Task: estimate the r2SCAN+U result for RbCoF3 (Cmcm).
Answer: valence band edge splitting ΔE<sub>v</sub> between spin channels 0.11 eV and spin splitting between the conduction band edges 0.02 eV

Task: estimate the r2SCAN result for ZrPt2In7 (I4/mmm).
Answer: ρλ along the worst axis 37.4 ×10⁻¹⁶ Ω m²

Task: estimate the r2SCAN + spin-orbit coupling result for Li7PaSe6 (R3).
Answer: spin-orbit-induced spin splitting in the valence band 7 meV and conduction-band spin splitting 6 meV

Q: What does r2SCAN give for Ni<sub>2</sub>GaGe<sub>3</sub> (C222<sub>1</sub>)?
A: The Drude plasma energy ħΩ_p is 4.39 eV, the square root of the mean-square Fermi velocity is 6.74 ×10⁵ m/s, the bulk resistivity × electron mean free path is 19.5 ×10⁻¹⁶ Ω m², the lowest plasma frequency ω<sub>p</sub> is 2.99 eV, the maximum Drude plasma frequency is 5.06 eV and the resistivity × MFP along the best axis is 16.4 ×10⁻¹⁶ Ω m².

Q: What does r2SCAN give for Sr<sub>4</sub>Au<sub>3</sub>Al (Pmm2)?
A: The electronic density of states N(E<sub>F</sub>) with SO coupling is 0.73 per eV per atom.

Task: estimate the r2SCAN result for Ba<sub>4</sub>IrGa<sub>3</sub> (Pmm2).
Answer: Ba 5p orbital occupancy per atom 5.9, E<sub>F</sub>-referenced center of mass of the occupied Ba 5p partial DOS -14.15 eV, Ir 5d orbital occupancy per atom 8.5, E<sub>F</sub>-referenced center of mass of the occupied Ir 5d partial DOS -2.07 eV, Ga 4s orbital occupancy per atom 1.4 and E<sub>F</sub>-referenced center of mass of the occupied Ga 4s partial DOS -6.08 eV

Task: estimate the r2SCAN+U result for Mn<sub>3</sub>O<sub>4</sub>F<sub>2</sub> (P2<sub>1</sub>/c).
Answer: theoretical direct gap E<sub>g</sub>^dir 0.57 eV

Task: estimate the r2SCAN+rVV10 shifted to the HSE06 gap result for C<sub>14</sub>H<sub>12</sub>O<sub>5</sub>S (P-1).
Answer: threshold energy for direct absorption of 1 per micrometer 4.02 eV, theoretical E<sub>onset</sub> − E<sub>g</sub> 0.01 eV, threshold energy for direct absorption of 10 per micrometer 4.02 eV, direct absorption coefficient at 589 nm 0.00 per μm and maximum theoretical PV efficiency for a 0.5-micrometer-thick absorber (direct absorption only) 0.0 %